Compound  Symmetry  System  Theory  Remark  Result
gas-phase electron-impact dissociative ionization e + Pt(CO)2(PH3) → Pt(CO)2⁺ + PH3 + 2e  -  -  r²SCAN-D4//ωB97X-D3(BJ)  not checked against measurements  thermochemical threshold energy at 0 K 10.34 eV
MoF adsorbed on Si-terminated tetragonal MoSi2(112)  -  -  rev-vdW-DF2  some starts fell apart, so it may be short-lived  shortest bond from adsorbate Mo to surface Si 2.49 Å; shortest bond from adsorbate Mo to surface Mo 3.23 Å; Mo-F bond length within the adsorbate 1.89 Å
osbornite (TiN)  -  Cl dopant on a N site (Cl_N)  GGA-PBEsol  not checked against measurements  change in formation energy at a hydrostatic volume change of -1.5% 318 meV; change in formation energy at a hydrostatic volume change of +1.5% -314 meV; change in formation energy at -2% biaxial strain in the (001) plane 719 meV; change in formation energy at +2% biaxial strain in the (001) plane -634 meV; change in formation energy at -1% strain under uniaxial stress along [100] 147 meV; change in formation energy at +1% strain under uniaxial stress along [100] -133 meV
cerium-doped Hf0.5Zr0.5O2 in the polar Pca2_1 phase, Ce on 6.25% of cation sites  -  (111) film at -2% biaxial strain, one quasi-random Hf15Zr15Ce2O64 cell, lowest unconstrained path found for polarization reversal in 32 formula units  HSE06 on r²SCAN+rVV10 geometries  not checked against measurements  switching barrier 18.8 meV per formula unit
a-Na2Si2O5  -  reaction Si-O + H2O → Si-OH + H-O of one molecule with one Si-O bond, at the bond with the lowest transition state found  r²SCAN+rVV10  barely checked against measurements; a learned potential made the glass; probably about 0.2 eV too low, to judge by coupled cluster on molecules; the search is unsure in glasses with a metal; the attacked bond doesn't fully break; includes the molecule's move from another atom, where it may react more easily  activation barrier (from the molecule's lowest state beside the bond) 0.71 eV
Cu  Fm-3m  under a constant hydrostatic pressure of 4 GPa, in tension along [111], other stresses relaxed, stress and strain counted from the hydrostatic state  r²SCAN  past the first instability in r2SCAN  shortest Cu-Cu distance (among the unstrained crystal's neighbours, at the highest stress) 2.43 Å; longest Cu-Cu distance (among the unstrained crystal's neighbours, at the highest stress) 2.87 Å
reaction MoO(acac)2* → Mo(acac)2* + O* on Mo(321)  -  acac: acetylacetonate  harmonic transition-state theory on rev-vdW-DF2  this method missed its lab check on barriers  log10 of the forward rate constant in s⁻¹ (200 °C) 8.2; log10 of the forward rate constant in s⁻¹ (300 °C) 9.1; log10 of the forward rate constant in s⁻¹ (400 °C) 9.7; log10 of the backward rate constant in s⁻¹ (300 °C, per site at unit coverages) 7.2
adsorbed CH2CC on Al-terminated Al3Ti(110)  -  -  rev-vdW-DF2  this method missed its lab check  formation energy (against CH4(g) and H2(g)) 3.93 eV